When a freestanding NW (wire axis ∥ [010], D = 0.47 nm) of orthorhombic IrSi (Pnma, #62) (4 atoms per repeat, as Ir2Si2) is calculated with r2SCAN meta-GGA, the mean relative bond-length change Δd/d$_0$ on relaxing the ideal bulk-truncated structure is -5.5 % and the maximum internuclear distance across the wire is 3.3 angstrom.
When a free-standing 1.65 nm diameter [111] nanowire of W (Im-3m) (37 atoms per repeat) is calculated with r2SCAN meta-GGA, the mean relative bond-length change Δd/d$_0$ on relaxing the ideal bulk-truncated structure is -1.2 % and the maximum internuclear distance across the wire is 15.1 angstrom.
When a freestanding NW (wire axis ∥ [111], D = 0.43 nm) of cubic RuSi (Pm$\bar{3}$m, #221) (6 atoms per repeat, as Ru3Si3) is calculated with r2SCAN meta-GGA (remark: magnetic here, unlike the bulk, perhaps spuriously), the mean relative bond-length change Δd/d$_0$ on relaxing the ideal bulk-truncated structure is -4.5 % and the maximum internuclear distance across the wire is 2.2 angstrom.
When a freestanding NW (wire axis ∥ [100], D = 0.64 nm) of cubic Rh (Fm$\bar{3}$m, #225) (9 atoms per repeat) is calculated with r2SCAN meta-GGA (remark: magnetic here, unlike the bulk, perhaps spuriously), the mean relative bond-length change Δd/d$_0$ on relaxing the ideal bulk-truncated structure is -2.1 % and the maximum internuclear distance across the wire is 5.1 angstrom.
When a freestanding NW (wire axis ∥ [100], D = 0.48 nm) of cubic Mo$_3$Al (Pm$\bar{3}$n, #223) (6 atoms per repeat, as Al2Mo4) is calculated with r2SCAN meta-GGA, the mean relative bond-length change Δd/d$_0$ on relaxing the ideal bulk-truncated structure is -5.8 % and the maximum internuclear distance across the wire is 3.8 angstrom.
When a freestanding NW (wire axis ∥ [10$\bar{1}$0], D = 0.99 nm) of hexagonal TaN (P$\bar{6}$m2, #187) (36 atoms per repeat, as Ta18N18) is calculated with r2SCAN meta-GGA (remark: magnetic here, unlike the bulk, perhaps spuriously), the mean relative bond-length change Δd/d$_0$ on relaxing the ideal bulk-truncated structure is -2.6 % and the maximum internuclear distance across the wire is 9.1 angstrom.
We ran r2SCAN meta-GGA on a freestanding NW (wire axis ∥ [110], D = 1.02 nm) of cubic NiSi$_2$ (Fm$\bar{3}$m, #225) (24 atoms per repeat, as Ni8Si16) and found that its mean relative bond-length change Δd/d$_0$ on relaxing the ideal bulk-truncated structure is -1.5 % and its maximum internuclear distance across the wire is 9.3 angstrom.
We ran r2SCAN meta-GGA on a freestanding NW (wire axis ∥ [100], D = 0.8 nm) of tetragonal MoSi$_2$ (I4/mmm, #139) (12 atoms per repeat, as Mo4Si8) and found that its mean relative bond-length change Δd/d$_0$ on relaxing the ideal bulk-truncated structure is -2.2 % and its maximum internuclear distance across the wire is 6.7 angstrom.